rhombohedral BiRuO₃ (space group R3c, no. 161), biaxial ε∥ = -1.6%, (0001) plane / GGA-PBE / D(E) averaged from about 0.2 eV below to about 0.2 eV above EF: 0.747 states/eV per atom / E(ε) − E(0): 5.947 meV atom⁻¹ / direction-averaged in-plane stress σip (positive for tension): -4.234 GPa